Simulation summary

compound  symmetry  system  theory  remark  result
Mo  Im-3m, cubic  freestanding 0.67 nm (110) film, 3-atomic-layer slab, ordered N adsorption on the top side at a coverage of 7.1 × 10¹⁴ atoms/cm², conduction along [001] at 300 K  RPBE on rescaled r2SCAN geometries  not checked against measurements  ballistic-limit G/W (chemical potential shift Δμ = -0.2 eV) 8.82 G₀/nm; ballistic-limit G/W (chemical potential shift Δμ = -0.1 eV) 8.41 G₀/nm; ballistic-limit G/W (chemical potential shift Δμ = +0.1 eV) 7.73 G₀/nm; ballistic-limit G/W (chemical potential shift Δμ = +0.2 eV) 7.80 G₀/nm
Al  Fm-3m, cubic  freestanding 1.15 nm (111) film, 5-atomic-layer slab, ordered H adsorption on the top side at a coverage of 7.3 × 10¹⁴ atoms/cm², conduction along [10-1] at 300 K  RPBE on rescaled r2SCAN geometries  not checked against measurements  ballistic-limit G/W 15.4 G₀/nm; ballistic conductance per unit area 1.02 ×10¹⁵ S/m²; ballistic conductance per unit area normalised by its bulk value 0.706; bulk-normalized conductivity (CRTA, same τ as bulk) 0.468; ballistic conductance ratio G/G_clean (same crystallographic direction) 0.761